When a Si atom (bonded to 3 C and Cl) of intact adsorbed SiMe3Cl on hydroxylated monoclinic (1̄11) HfO₂ with surface densities of 2.3 × 10¹⁴ cm⁻² terminal OH, 2.3 × 10¹⁴ cm⁻² bridging OH and 2.3 × 10¹⁴ cm⁻² H₂O (0.76 nm⁻² coverage) is calculated with HSE06 ΔSCF on r2SCAN+rVV10 geometries (remark: not checked against measurements), the core-level Si 2p3/2 binding-energy shift (relative to Si bonded to 3 C and Cl in gaseous SiMe3Cl) is -0.34 eV.

When the reaction Hf-O + HBr → Hf-Br + H-O of one molecule with one Hf-O bond in amorphous phase of HfAl₂O₅ (at one 2.04 Å bond picked for a low transition state and for a low product, with the attacked Hf bonded to 7 O, and the leaving O to 3 Hf at angles of 99° and 111° to the bond, in the product) is calculated with r2SCAN+rVV10 (remark: a learned potential made the glass; other bonds change too; the molecule falls apart with no barrier), the distance from the attacked Hf to the leaving O is 3.86 Å, the distance from the attacked Hf to the molecule's Br is 2.78 Å, the distance from the molecule's Br to the transferred H is 2.00 Å and the distance from the leaving O to the transferred H is 0.99 Å.

We ran r2SCAN on the 36 In atoms in amorphous In-Zn oxide (In:Zn = 1:1) (defect-free, quenched sample 5) (remark: such values missed their lab check, which had only other elements; a learned potential made the glass) and found that its mean size of the quadrupole coupling C_Q of ¹¹⁵In (over all) is 178 MHz, its mean size of the quadrupole coupling C_Q of ¹¹⁵In (over the 16 bonded to 5 O) is 200 MHz and its mean size of the quadrupole coupling C_Q of ¹¹⁵In (over the 19 bonded to 6 O) is 158 MHz.

We ran DD-PBE0 on HSE06 geometries on a pair made of substitutional B on the C site and substitutional Ga on the Si site (B_C–Ga_Si) in 4H-carborundum (4H, charge state -1, S = 1/2, hexagonal Si and quasi-cubic C sites, approximately Cs symmetry) and found that its net spin on all the B atoms is 0.41 electrons, its net spin on all the C atoms is 0.35 electrons, its net spin on all the Ga atoms is 0.14 electrons and its net spin on all the Si atoms is 0.10 electrons.

When a Si vacancy near the interface of nitrided SiO₂ on the polar faces of 4H-SiC (0.6 Å into the 4H-SiC from interface 1, the Si face, (0001), of 4H-SiC against nitrided SiO2, at a site bonded to 3 C + 1 N, Fermi level at the VBM of 4H-SiC, against Si) is calculated with HISS (remark: one site in one model; the defect moves or rebonds away from this site; not checked against measurements), the formation energy (charge +2) is 4.37 eV, the formation energy (charge +1) is 5.85 eV and the formation energy (charge 0) is 8.32 eV.

When a germanium dangling bond with two Si back-bonds and one Ge back-bond near the SiO₂/Si₀.₅Ge₀.₅(001) interface, Si₀.₅Ge₀.₅ relaxed (0.9 Å into the Si0.5Ge0.5 from interface 1, total charge 0, reaction: Ge-H → bare Ge + H in a nearby bond) is calculated with r2SCAN (remark: one path at one site in one model; the products have a lower arrangement; the same calculation in HSE06 missed its lab check), the reverse barrier is 0.30 eV and the reaction energy (final less initial state) is 1.81 eV.

We ran HSE06 on r2SCAN geometries on an O atom (bonded to 4 In; 3.88 Å from the defect) at interstitial H (charge -1; as a hydroxyl; nearest metals In at 2.4 Å, In at 2.5 Å, In at 2.7 Å, In at 2.9 Å and In at 2.9 Å) in In₂O₃ (amorphous) (remark: such values missed their lab check; a learned potential made the glass; it may ionize in a larger cell; metals trap two of the electrons, and in HSE06 such forms are almost never as stable as charge +1; includes a lasting rearrangement of the glass) and found that its quadrupole coupling C_Q of ¹⁷O is 3.25 MHz.

When the aqueous conversion of [VO(C2H3O2)(H2O)4]⁺ (distorted octahedral, doublet, ligand bound by 1 carboxyl O) to [VO(C2H3O2)(H2O)3]⁺ (square pyramidal, doublet, ligand bound by 1 carboxyl O) (balanced by liquid water; ligand, in any protonation state: acetate) is calculated with PBE0-D3(BJ)/SMD//B3LYP-D4 with no outer waters (remark: not checked against measurements), the standard Gibbs energy change at 25 °C is 4.0 kJ/mol.